DFT-r2SCAN predicts that BaGe₄K₂ in R3m has a V/N of 33.1 Å³/atom. DFT-r2SCAN gives Ag₄GdMg₃ in Im3̄m a V/N of 20.2 Å³/atom.